1. AgCd<sub>3</sub>Ta<sub>6</sub> (Amm2): PET-OMAD-S (machine-learned potential) enthalpy of formation 0.13 eV per atom
2. HfTaTi2N4 (Cmmm): HSE06 (remark: doubtful: it includes the strain energy of another functional's geometry) enthalpy of formation -1.59 eV per atom
3. Nb2TiSiC4 (P3m1): OFR2 enthalpy of formation -0.11 eV per atom
4. La4PSbBi2 (P2/m): r²SCAN enthalpy of formation -1.46 eV per atom
5. In<sub>5</sub>N<sub>2</sub>As<sub>2</sub>Sb (R3m): PBEsol enthalpy of formation 0.16 eV per atom
6. InB3As4 (P-4m2): HSE06 (remark: doubtful: it includes the strain energy of another functional's geometry) enthalpy of formation 0.06 eV per atom
7. ZrHf<sub>2</sub>Te<sub>4</sub>SSe (Cm): HSE06+D3(BJ) enthalpy of formation -1.22 eV per atom
8. ZnY<sub>2</sub>Si (Amm2): r2SCAN-L (remark: doubtful: it includes the strain energy of another functional's geometry) enthalpy of formation -0.63 eV per atom